Task: estimate the DFT-LDA result for ordered Sr₀.₂₅Ca₀.₇₅F₂ (Pm3̄m).
Answer: mixing energy relative to CaF₂ and SrF₂ in the Fm3̄m structure 12.86 meV per atom